When Ge2Si (space group #12) (+0.5% equibiaxial strain in (001)) is calculated with GGA-PBE, the energy relative to the unstrained cell is 0.529 meV/atom and the mean in-plane stress, positive in tension is 0.744 GPa.

We ran GGA-PBEsol on In6PAs5 (space group #156) (+1.2% equibiaxial strain in (0001)) and found that its energy relative to the unstrained cell is 2.649 meV/atom and its mean in-plane stress, positive in tension is 1.279 GPa.

We ran PBE+D3 on Ag5As (space group #155) (-0.8% equibiaxial strain in (0001)) (remark: doubtful: it includes the strain energy of another functional's geometry) and found that its energy relative to the unstrained cell is 2.132 meV/atom.

We ran GGA-PBE on rocksalt sodium fluoride (under +3% shear between [001] and [110]) and found that its energy relative to the unstrained cell is 0.977 meV/atom and its shear stress is 0.792 GPa.

We ran PET-OMat-S+D3(BJ) (machine-learned potential) on a nanosheet of stannous sulfate (strained +1% along both in-plane axes) and found that its energy relative to the unstrained cell is 0.277 meV/atom and its mean in-plane stress, positive in tension is 0.130 N/m.

When BiFeO2S (space group #99) ([110] axis strained uniaxially by +1.5%) is calculated with PET-OMat-S (machine-learned potential), the energy relative to the unstrained cell is 1.920 meV/atom and the uniaxial stress, positive in tension is 2.470 GPa.

We ran PET-MAD-S 1.6+D3(BJ) (machine-learned potential) on a sheet of MgCdCl4 (+2% uniaxial strain in its plane, at right angles to a shortest lattice vector) and found that its energy relative to the unstrained cell is 1.613 meV/atom and its uniaxial stress, positive in tension is 0.629 N/m.

When Mg2WB6 (space group P6/mmm) (+2% biaxial strain in the (0001) plane, other dimensions held) is calculated with PET-OMat-S (machine-learned potential), the energy relative to the unstrained cell is 13.55 meV/atom and the mean in-plane stress, positive in tension is 10.85 GPa.

We ran vdW-DF-C09 on YAH (yttrium orthoaluminate) (+1.5% equibiaxial strain in (11-20)) and found that its energy relative to the unstrained cell is 4.477 meV/atom and its mean in-plane stress, positive in tension is 4.121 GPa.

We ran GGA-PBEsol on a nanosheet of In2TeSe (strained -1.5% along both in-plane axes) and found that its energy relative to the unstrained cell is 3.535 meV/atom and its mean in-plane stress, positive in tension is -1.017 N/m.

We ran PET-MAD-S 1.6 (machine-learned potential) on In2Ag3Sn2 (space group #12) (under +1.5% shear between [100] and [010]) (remark: doubtful) and found that its energy relative to the unstrained cell is 0.142 meV/atom and its shear stress is 0.137 GPa.

We ran GGA-PBEsol on InAlO3 (space group #146) (-1.5% equibiaxial strain in (0001)) and found that its energy relative to the unstrained cell is 6.703 meV/atom and its mean in-plane stress, positive in tension is -6.321 GPa.

We ran SevenNet-0 (machine-learned potential) on Na2IrO3 (space group C2/m) (-1.5% biaxial strain in the (001) plane) and found that its energy relative to the unstrained cell is 2.953 meV/atom and its mean in-plane stress, positive in tension is -2.670 GPa.

We ran GGA-PBEsol on PbSiGe2 (space group #156) (+1% equibiaxial strain in (0001)) (remark: doubtful) and found that its energy relative to the unstrained cell is 1.733 meV/atom.

We ran r²SCAN on a nanosheet of tungsten disulfide (strained +4% along both in-plane axes) and found that its energy relative to the unstrained cell is 51.75 meV/atom and its mean in-plane stress, positive in tension is 6.640 N/m.

We ran PET-OMAD-S (machine-learned potential) on TiHfCN (space group #123) (+1% equibiaxial strain in (001)) and found that its energy relative to the unstrained cell is 4.206 meV/atom and its mean in-plane stress, positive in tension is 6.068 GPa.

When ScGaN2 (space group #166) (+1% equibiaxial strain in (0001)) is calculated with PET-MAD-S 1.6 (machine-learned potential), the energy relative to the unstrained cell is 3.402 meV/atom and the mean in-plane stress, positive in tension is 5.187 GPa.

When 312 MAX phase Ti3C2Ge (+0.75% equibiaxial strain in (0001)) is calculated with MACE-MPA-0 (machine-learned potential), the energy relative to the unstrained cell is 1.837 meV/atom and the mean in-plane stress, positive in tension is 3.123 GPa.

When RbTlBi2O4 (space group #5) (ε = +2% along [100], all other strain components zero) is calculated with GGA-PBE, the energy relative to the unstrained cell is 0.821 meV/atom and the uniaxial stress, positive in tension is 0.660 GPa.

We ran LDA on lanthanum lutetium oxide (space group #156) (-2.4% equibiaxial strain in (0001)) and found that its energy relative to the unstrained cell is 15.33 meV/atom and its mean in-plane stress, positive in tension is -7.393 GPa.

We ran r²SCAN on a nanosheet of HfZrS4 (strained -3% along both in-plane axes) (remark: doubtful) and found that its energy relative to the unstrained cell is 24.19 meV/atom.

When La2Ni8AlGa (space group P-6m2) (+2.25% shear strain between [1-100] and [0001]) is calculated with PET-OMat-S (machine-learned potential), the energy relative to the unstrained cell is 1.282 meV/atom and the shear stress is 1.216 GPa.

When Ti5Al2C3 MAX phase (-1% equibiaxial strain in (0001)) is calculated with MACE-MPA-0 (machine-learned potential), the energy relative to the unstrained cell is 3.173 meV/atom and the mean in-plane stress, positive in tension is -3.933 GPa.

When In2GaAlO6 (space group #146) (+2% equibiaxial strain in (0001)) is calculated with GGA-PBEsol, the energy relative to the unstrained cell is 9.774 meV/atom and the mean in-plane stress, positive in tension is 7.538 GPa.

When MgCu2SnS4 (space group I-4) (+1.5% uniaxial strain along [001]) is calculated with CHGNet 0.3.0 (machine-learned potential), the energy relative to the unstrained cell is 0.185 meV/atom and the uniaxial stress, positive in tension is 0.191 GPa.

We ran PET-MAD-S 1.6 (machine-learned potential) on In4Al4P4Sb3As (space group R3m) (+0.5% biaxial strain in the (0001) plane) and found that its energy relative to the unstrained cell is 0.484 meV/atom and its mean in-plane stress, positive in tension is 0.599 GPa.

When Ag2CuSn (space group Pmn21) (-1% biaxial strain in the (001) plane) is calculated with PET-MAD-S 1.6 (machine-learned potential), the energy relative to the unstrained cell is 0.985 meV/atom and the mean in-plane stress, positive in tension is -0.920 GPa.

When MgScGaSnN4 (space group Pm) (+3.6% biaxial strain in the (100) plane, other dimensions held) is calculated with GGA-PBE, the energy relative to the unstrained cell is 32.42 meV/atom and the mean in-plane stress, positive in tension is 9.759 GPa.

We ran PET-OMat-S (machine-learned potential) on ZrRuC (space group #189) ((11-20) in-plane biaxial strain of +2.4%, no out-of-plane cell relaxation) and found that its energy relative to the unstrained cell is 23.43 meV/atom and its mean in-plane stress, positive in tension is 11.65 GPa.

We ran GGA-PBE on Zn2SnGeO6 (space group #146) (+1.5% equibiaxial strain in (10-10)) and found that its energy relative to the unstrained cell is 4.375 meV/atom and its mean in-plane stress, positive in tension is 4.463 GPa.

When ZrS (space group P4/nmm) (-1% biaxial strain in the (100) plane) is calculated with PET-MAD-S 1.6 (machine-learned potential), the energy relative to the unstrained cell is 1.311 meV/atom and the mean in-plane stress, positive in tension is -1.264 GPa.

We ran PET-OMat-S (machine-learned potential) on Sc4AlN5 (space group #166) ([11-20] axis strained uniaxially by -1%) and found that its energy relative to the unstrained cell is 1.176 meV/atom and its uniaxial stress, positive in tension is -3.510 GPa.